DFT results

germanium monoxide in Pca21, two-dimensional (2D) nanosheet, 2 layers | DFT-LDA | conduction band minimum below the vacuum level 3.0 eV
Y4SiSbTe2 in P2/m, phosphorus at the tellurium position (site 2 of 2), 25% P | r2SCAN meta-GGA | DOS within ~0.4 eV of EF 0.200 states/eV per atom